| Crystal | Symmetry | Theory | Remark | Maximum zone-center phonon frequency (no LO-TO splitting) [cm-1] |
|---|---|---|---|---|
| K-Li-Bi compound KLi5Bi2 | #156 | PBEsol+D3(BJ) | without LO-TO splitting | 441 |